Computed values

With MACE-MPA-0 (machine-learned potential), we obtain for Rb4HI2Cl in Cmmm a volume of 42.9 Å³ per atom.
Calculations on MgCdZn3S5 in R3m with PET-OMat-S (machine-learned potential) yield a volume of 21.9 Å³ per atom.
Calculations on tetragonal RbKNb2O6 in I4mm with RPA@r²SCAN (remark: doubtful: the cell and its end members may not have kept one structure) yield an energy of mixing from KNbO3 and RbNbO3 in the P4mm structure of -4.390 meV/atom.
Calculations on TaTi3Si2Ge2 in Pm with DFT (PBEsol) yield a resistivity at 300 K of 31.9 μΩ cm.
Calculations on BaCaPd2O6 in Amm2 with SevenNet-l3i5+D3(BJ) (machine-learned potential) yield a formation energy of -1.41 eV per atom.
With HISS, we obtain for tetragonal germanium phosphide a density of states within about 0.4 eV of the Fermi level of 0.189 states/eV per atom.
Calculations on cubic Mn4Co4BiSb3 in P-43m with DFT (PBEsol) yield a density of 8.907 g/cm³, a mean distance to the nearest neighbour of 2.478 Å, a lattice constant a of 5.769 Å and a mean distance from the Co site to its 8 nearest neighbours of 2.498 Å.
With PET-MAD-S 1.6 (machine-learned potential), we obtain for orthorhombic ScV2N3 in Immm (remark: without LO-TO splitting) a highest zone-center phonon frequency of 618 cm⁻¹.